First-principles data

compound, symmetry, case, method, result
ZrPdAs (zirconium palladium arsenide), No. 157, "substitutional Nb on the Zr site (NbZr), 1 out of 9", rev-vdW-DF2, density of states within about 0.4 eV of the Fermi level 0.601 states/eV per atom
Zr4CuC2N, R-3m, "neutral Cu-on-N antisite, 32-atom cell", HSE, density of states within about 0.4 eV of the Fermi level 0.335 states/eV per atom
SrAlSi2, P-3m1, "Sn substituting for Al, 12.5% Sn", r²SCAN+D3(BJ)-ATM, density of states within about 0.4 eV of the Fermi level 0.181 states/eV per atom
A15 W3Si, -, -, r²SCAN, density of states within about 0.4 eV of the Fermi level 0.415 states/eV per atom; shear modulus (Hill average) 155.4 GPa; Young's modulus (Hill average) 397.1 GPa; elastic constant C11 569.1 GPa; elastic constant C12 162.1 GPa; elastic constant C44 129.6 GPa
intermetallic Mg2WRh3, No. 123, -, r²SCAN+SOC, density of states within about 0.4 eV of the Fermi level 0.584 states/eV per atom
Ti8Ta2C5 (titanium tantalum carbide), No. 2, "neutral vacancy on the Ta sublattice (VTa), supercell size: 30 atoms", GGA-PBEsol, density of states within about 0.4 eV of the Fermi level 0.610 states/eV per atom
intermetallic Pd2Bi, No. 189, "substitutional Ni on the Pd site (NiPd) (13-fold site), 1 out of 18", GGA-PBEsol, density of states within about 0.4 eV of the Fermi level 0.492 states/eV per atom
HfCo2, Fd-3m, -, GGA-PBEsol, density of states within about 0.4 eV of the Fermi level 1.286 states/eV per atom